DFT results

CsKGeSeS$_{2}$ (C2/m, monoclinic) was studied in r2SCAN+rVV10, where its nearest neighbours (Ge–S) equals 2.16 Å, its nearest neighbours (Ge–Se) equals 2.29 Å, its nearest neighbours (K–S) equals 3.17 Å and its nearest neighbours (Cs–S) equals 3.50 Å.